Within r2SCAN+rVV10, C24H12B2N4S4 (P-1, triclinic) is found to have a C 2p electron count per atom (filled states) of 2.7, an occupied C 2p band center relative to the valence band maximum of -5.10 eV, a H 1s electron count per atom (filled states) of 0.7, an occupied H 1s band center relative to the valence band maximum of -5.87 eV, a B 2p electron count per atom (filled states) of 2.0 and an occupied B 2p band center relative to the valence band maximum of -3.28 eV.